DFT results

crystal  space group  method  density [g/cm³]  energy above competing phases [meV/atom]  cohesive energy [eV/atom]  states at Fermi level [per eV per atom]
MgPdInSb3  R3m  r2SCAN+rVV10  6.32  77  3.20  0.28